Computed values

formula	symmetry	system	theory	remark	result	observed
PdAu9Ag2	P4/mmm	-	DFT (r2SCAN)	-	density of electronic states g(E) within roughly 0.4 eV on either side of the Fermi level 0.283 states/eV per atom	-
Fe7Co2	P-3m1	(0001) surface, 21.8 Å film	vdW-DF2	-	magnetic moment per atom 2.39 μ_B/atom	-
B20 nickel monosilicide	No. 198	aluminum dopant on a silicon site (Al_{Si}), 1 out of 16	hybrid DFT (HSE06)	doubtful: the average over energy may be far from the value at the Fermi level itself, and can even change the other way	density of electronic states g(E) within roughly 0.4 eV on either side of the Fermi level 0.230 states/eV per atom	-
HfPd₂Au₆	No. 12	-	DFT-PBEsol	-	V/N 16.7 Å³/atom	-
monoclinic indium germanate	-	chromium dopant on an indium site (Cr_{In}), 1 out of 6	hybrid DFT (HSE06)	-	calculated largest eigenvalue gap in the neighborhood of the Fermi level 3.459 eV; calculated energy of the lowest unoccupied state relative to the highest occupied state 3.459 eV; total spin magnetic moment of the cell 3 μ_B; maximum atom-resolved spin moment 2.626 μ_B	undoped In2Ge2O7 (C2/m): band gap = 4.43 eV
PdSe₆I₂	No. 2	freestanding sheet, 3L	HSE06+D3	-	nearest-neighbor distance averaged over all atoms 2.412 Å; height difference Δz between the highest and lowest atoms 17.64 Å; mean layer spacing 6.746 Å	-
TaFeIr₆	No. 51	-	PET-OMat-S (machine-learned potential)	not the ground state	elastic-constant Debye temperature T_D 392.0 K	-
MoVSe₄	No. 51	-	TM	-	density of electronic states g(E) within roughly 0.4 eV on either side of the Fermi level 0.513 states/eV per atom; degree of spin polarisation around E_F -15.26 %; maximum atom-resolved spin moment 0.659 μ_B	-
Sr₂Pt₂Al₃	No. 12	(100) surface plane, 4.9 Å thick layer	hybrid DFT (HSE06)	doubtful	WF 2.28 eV	-
ordered K₀.₆Na₀.₄I	No. 71	(010) surface plane, 10.3 Å thick layer	DFT-PBEsol	-	ionization potential (IP) 5.72 eV	-
SrPt₂GaAl	No. 119	-	DFT (r2SCAN)	-	cell parameter a 4.230 Å; c lattice constant 11.14 Å; crystal density 9.573 g cm⁻³; nearest-neighbor distance averaged over all atoms 2.686 Å; closest atom–atom distance 2.533 Å	-
MgCdZn₂Se₄	No. 121	silver dopant on a magnesium site (Ag_{Mg}), 1 out of 5	SCAN+rVV10	doubtful: it includes the strain energy of another functional's geometry	substitutional energy 3.52 eV	-